silicon (100) surface in the 2×1 reconstruction with one chlorine atom bonded to each dimer atom, Ru atom (bonded to 4 O) of intact adsorbed RuO4, surface concentration Γ = 0.85 nm⁻² by HSE06 ΔSCF on r2SCAN+rVV10 geometries (remark: its lab check passed, but had no case like this; its calibration, in a metal, may not carry over; at best metastable, as a reacted form is lower; a bond of the surface opens; less sure, as electrons probably drifted into a level that the hole pulls down; functionals disagree widely; less sure for a transition metal in a compound) -> BE(Ru 3d5/2) relative to E$_{vac}$ of the surface prior to adsorption (single-line experimental calibration) 290.95 eV
amorphous In-Zn oxide (In:Zn = 1:2), O atom (neighbours Zn at 2.07 Å (which has 4 O), In at 2.09 Å (4 O), In at 2.13 Å (5 O), In at 2.64 Å (5 O); 2.39 Å from the defect) at an O vacancy (charge +1; the missing O was bonded to 2 In and 1 Zn; nearest metals Zn at 1.7 Å, In at 1.8 Å, In at 2.3 Å, In at 3.3 Å and Zn at 3.6 Å) by r2SCAN (remark: not checked against measurements; a learned potential made the glass; this form is never the stable one in HSE06) -> A$_{iso}$(¹⁷O) -41.2 MHz, ¹⁷O HFC tensor principal value of least magnitude -31.5 MHz, ¹⁷O HFC tensor principal value of intermediate magnitude -32.3 MHz, largest-magnitude principal component of the oxygen-17 hyperfine interaction -59.8 MHz
ZrO$_{2}$ in space group Pca2₁ (No. 29), monodomain (011) film at a biaxial strain of -3%, Voigt axes set with 1 on the long axis and 3 on the polarization vector counted from the fluorite structure by PBEsol (remark: not checked against measurements) -> stiffness tensor element c$_{44}$ 77 GPa, stiffness tensor element c$_{55}$ 94 GPa, stiffness tensor element c$_{66}$ 135 GPa
isolated zirconium atom on a free-standing hexagonal BN monolayer with a quadruple vacancy, formed by removing one N atom and the three atoms bonded to it, adatom at its adsorption site, supercell with 68 sheet atoms by HSE06+rVV10 on r2SCAN+rVV10 geometries -> HOMO energy relative to the vacuum level on the atom's side -6.38 eV, LUMO energy referenced to vacuum at the atom-bearing face -5.21 eV
pair of neutral Mo and Ta atoms in vacuum, lowest electronic state identified by scalar-relativistic r2SCAN -> HOMO level at 1.4 Å separation -3.32 eV, HOMO level at 1.5 Å separation -3.59 eV, HOMO level at 1.6 Å separation -3.91 eV, HOMO level at 1.8 Å separation -4.26 eV, HOMO level at 2 Å separation -3.94 eV
aqueous cleavage of the In-N bond of [In(OH)3-NH2]⁻ (a cluster model of InN in an alkali) by F⁻, with 3 extra explicit water molecules and 1 M etchant, route where the new group first attaches to the metal by r2SCAN-D4/SMD//B3LYP-D4 (remark: this method missed its lab check; the change with temperature is unreliable; continuum solvation is poor at so high a charge; the metal has fewer neighbors than in many solids, so may react far more easily than its film; the metal may hold too few waters; ωB97M-V's barriers on metals are below measured ones) -> lg(k/s⁻¹) per bond from Eyring theory at 80 °C and c(etchant) = 1 mol/L 8.8
wet-etch step in which aqueous F⁻ breaks the Zr-N bond of Zr(OH)$_{3}$-NH$_{2}$ (a surface cluster model of surface-oxidized zirconium nitride), with 3 extra explicit water molecules and 1 M etchant, route where the new group first attaches to the metal by ωB97M-V/SMD//B3LYP-D4 (remark: this method missed its lab check; includes the metal's uptake of water; the metal may hold too few waters) -> free energy of the pre-reaction complex with respect to the isolated reactants at 25 °C -83.0 kJ mol⁻¹, G$_{rel}$ of the 1st TS (forming Zr–F bond, 25 °C, zero at separated reactants) -43.9 kJ mol⁻¹, G(intermediate) − G(separated reactants) at 25 °C (bond intact, new non-aqua ligand on the metal) -113.4 kJ mol⁻¹, relative free energy of TS2 at 25 °C (Zr-N cleavage, separated reactants taken as zero) -74.9 kJ mol⁻¹, ΔG of the product complex vs. separated reactants (25 °C) -101.7 kJ mol⁻¹
alpha-quartz silica [No. 154], copper at an interstitial site (Cu$_{i}$), charge 0, spin 1/2, about C2 symmetry, nucleus: Si with 4 O at 1.64 to 1.71 Å and 1 Cu at 2.33 Å, 2.33 Å from the atom with the most spin by PBEsol on HSE06 geometries (remark: this charge is never the stable one; the isotropic part lacks core polarization) -> isotropic ²⁹Si hyperfine parameter A$_{iso}$ -186 MHz, axial component b of the ²⁹Si hyperfine tensor (A∥ = a + 2b) -13.3 MHz